When AgCu4Sc5 in No. 123 is calculated with r2SCAN, the absorption of a small sphere in water (400 to 700 nm) is 27 μm²/μm³ and the absorption of a small sphere in water (700 to 1350 nm) is 8.9 μm²/μm³.

When Cu2CeLiP2 in No. 164 is calculated with r2SCAN, the absorption of a small sphere in water (400 to 700 nm) is 13 μm²/μm³ and the absorption of a small sphere in water (700 to 1350 nm) is 2.8 μm²/μm³.

We ran r2SCAN+rVV10 on La6As2Te3S in No. 12 and found that its absorption of a small sphere in water (400 to 700 nm) is 9.5 μm²/μm³ and its absorption of a small sphere in water (700 to 1350 nm) is 21 μm²/μm³.

When Sr3Ag2Bi3 in Cmcm is calculated with r2SCAN+rVV10, the absorption of a small sphere in water (400 to 700 nm) is 11 μm²/μm³ and the absorption of a small sphere in water (700 to 1350 nm) is 4.5 μm²/μm³.

We ran r2SCAN+U on CoO2 in Pbcn and found that its absorption of a small sphere in water (400 to 700 nm) is 12 μm²/μm³ and its absorption of a small sphere in water (700 to 1350 nm) is 5.5 μm²/μm³.

We ran r2SCAN+rVV10 on PaPb2Rb2S6 in No. 12 and found that its absorption of a small sphere in water (400 to 700 nm) is 4.3 μm²/μm³ and its absorption of a small sphere in water (700 to 1350 nm) is 4.7 μm²/μm³.

We ran r2SCAN on PbPd2Lu2 in No. 127 and found that its absorption of a small sphere in water (400 to 700 nm) is 17 μm²/μm³ and its absorption of a small sphere in water (700 to 1350 nm) is 5.1 μm²/μm³.

When Ag4NiY5 in No. 123 is calculated with r2SCAN, the absorption of a small sphere in water (400 to 700 nm) is 32 μm²/μm³ and the absorption of a small sphere in water (700 to 1350 nm) is 8.0 μm²/μm³.